DFT results

| compound | space group | system | method | remark | initial-state component of the hafnium 4f XPS chemical shift, referenced to the defect-free host [eV] |
|---|---|---|---|---|---|
| HfZrO₄ | Pc | substitutional C on the O site paired with substitutional W on the Hf site, polar orthorhombic phase, Hf and Zr in alternate (001) planes, charge -2, on the O site with 2 Hf at 2.13 to 2.25 Å and 2 Zr at 2.13 to 2.26 Å, atom: Hf with 6 O at 2.08 to 2.21 Å and 1 C at 2.25 Å, 2.2 Å from the defect | r2SCAN ΔSCF | such values missed their lab check, which had only other elements; the frozen core may make Hf's shifts 10 to 20% too large | -0.57 |